First-principles data

cubic TiBr2 [Fm-3m] was studied in PBE, where its largest spin moment on one atom equals 1.681 μB.